First-principles data

Calculations on C12H11BrN2O2 in P-1 with r²SCAN+rVV10 yield an electron effective mass at 11° from [01$\bar{1}$] of 1.9 m₀, an effective electron mass at 18° to the a* axis of 3.8 m₀ and an effective electron mass along a direction 27° from [010] of 9.5 m₀.
Calculations on C20H15NO in P-1 with r²SCAN+rVV10 yield an effective electron mass at 9° to the a* axis of 3.4 m₀, an effective electron mass along a direction 7° from [010] of 10 m₀ and an effective electron mass at 5° to the ab-plane normal of 21 m₀.
With r²SCAN+rVV10, we obtain for C$_{12}$H$_{18}$O$_4$ in P$\bar{1}$, No. 2 an effective electron mass along a direction 3° from [010] of 40 m₀.
Calculations on the strontium europium rhodium oxide Sr$_3$EuRhO$_6$ in R$\bar{3}$c, No. 167 with r²SCAN yield a c-axis electron effective mass of 22 m₀.
Calculations on AcInO$_2$Se in P2$_1$/m, No. 11 with r²SCAN yield an effective electron mass at 15° to the a* axis of 0.27 m₀, an electron m* (∥ b) of 0.35 m₀ and a m$_e$* (15° from [001]) of 0.46 m₀.
With r²SCAN, we obtain for the cesium sodium technetium oxide CsNaTc$_2$O$_8$ in R$\bar{3}$m, No. 166 a m$_e$* (∥ ab) of 6.4 m₀ and a c-axis electron effective mass of 5.4 m₀.
With r²SCAN, we obtain for the barium magnesium cadmium fluoride BaMgCdF$_6$ in Imma, No. 74 an electron m* (∥ b) of 0.58 m₀, an electron effective mass along a of 0.61 m₀ and a c-axis electron effective mass of 0.63 m₀.
Calculations on the palladium gold fluoride Pd$_2$AuF$_6$ in C2/m, No. 12 with r²SCAN+rVV10 yield an electron m* (∥ b) of 3.2 m₀ and an effective electron mass at 36° to the ab-plane normal of 23 m₀.
Calculations on LaAl3AmO7 in P21 with r²SCAN yield an electron effective mass at 27° from [10$\bar{1}$] of 0.61 m₀ and an electron effective mass perpendicular to that direction of 0.57 m₀.
With r²SCAN, we obtain for PmCmV$_2$O$_8$ in I$\bar{4}$m2, No. 119 a m$_e$* (∥ ab) of 1.2 m₀ and a c-axis electron effective mass of 0.92 m₀.
With r²SCAN+rVV10, we obtain for Tl2CuHgBr6 in C2/m an electron m* (∥ b) of 2.9 m₀, a m$_e$* (2° from [001]) of 16 m₀ and an effective electron mass at 2° to the a* axis of 43 m₀.
With r²SCAN+rVV10, we obtain for the radium gallium tin hydride RaGaSnH in P3m1, No. 156 a m$_e$* (∥ ab) of 0.030 m₀ and a c-axis electron effective mass of 0.38 m₀.
Calculations on lithium magnesium uranium sulfide (Li3Mg2US6) in C2/m with r²SCAN yield an electron m* (∥ b) of 3.9 m₀ and an electron effective mass along a of 4.4 m₀.
Calculations on the rubidium dysprosium vanadium oxide Rb$_3$DyV$_2$O$_8$ in P$\bar{3}$m1, No. 164 with r²SCAN yield a m$_e$* (∥ ab) of 1.3 m₀ and a c-axis electron effective mass of 3.1 m₀.
With r²SCAN, we obtain for Na3TmSi2O7 in P63 a m$_e$* (∥ ab) of 0.53 m₀ and a c-axis electron effective mass of 0.51 m₀.
Calculations on RaCuFeF7 in C2 with r²SCAN+U yield an electron m* (∥ b) of 26 m₀ and a c-axis electron effective mass of 30 m₀.
Calculations on Zn$_3$TeS$_2$ in Cc, No. 9 with r²SCAN yield a m$_e$* (33° from [001]) of 0.17 m₀, an effective electron mass at 33° to the a* axis of 0.17 m₀ and an electron m* (∥ b) of 0.18 m₀.
With r²SCAN+U, we obtain for La2NiOsO6 in R-3 a m$_e$* (∥ ab) of 2.4 m₀ and a c-axis electron effective mass of 2.1 m₀.
Calculations on the sodium thallium aluminum oxide Na$_2$TlAlO$_4$ in I$\bar{4}$, No. 82 with r²SCAN yield a m$_e$* (∥ ab) of 0.47 m₀ and a c-axis electron effective mass of 0.42 m₀.
Calculations on the promethium bismuth protactinium oxide PmBiPa$_2$O$_8$ in Pmmm, No. 47 with r²SCAN yield an electron m* (∥ b) of 1.3 m₀, an electron effective mass along a of 1.5 m₀ and a c-axis electron effective mass of 1.6 m₀.
With r²SCAN, we obtain for the lithium scandium sulfide LiScS$_2$ in R$\bar{3}$m, No. 166 a m$_e$* (∥ ab) of 0.55 m₀ and a c-axis electron effective mass of 0.81 m₀.
Calculations on the cesium lead chromium bromide CsPb$_2$CrBr$_8$ in P$\bar{1}$, No. 2 with r²SCAN+U+rVV10 yield a m$_e$* (12° from [001]) of 8.1 m₀ and an electron effective mass at 24° from [110] of 19 m₀.
Calculations on RbAuThS3 in Cmcm with r²SCAN+rVV10 yield an electron effective mass along a of 0.45 m₀, a c-axis electron effective mass of 0.48 m₀ and an electron m* (∥ b) of 0.58 m₀.
With r²SCAN+rVV10, we obtain for C$_4$H$_8$O$_2$S$_2$ in P2$_1$/c, No. 14 an electron effective mass m$_e$* at 5° from a of 1.0 m₀, an effective electron mass at 5° to the ab-plane normal of 2.7 m₀ and an electron m* (∥ b) of 3.3 m₀.